{"formula": "an extra Ru atom in amorphous Zr2Al2O7", "case": "charge -1, Fermi level at mid-gap, mean over cells' lowest sites", "xc": "DD-PBE0 on r2SCAN geometries", "remark": "not checked against measurements; a learned potential made the glass", "solution energy (against a free Ru atom) [eV]": -0.42}
{"formula": "Ni_i in amorphous Si3N4", "case": "in the 0 charge state, mean over the most stable site of each cell", "xc": "HSE06 on r2SCAN geometries", "remark": "not checked against measurements; a learned potential made the glass; the guest binds to a flaw of the glass in some cells", "solution energy (against a free Ni atom) [eV]": -2.70}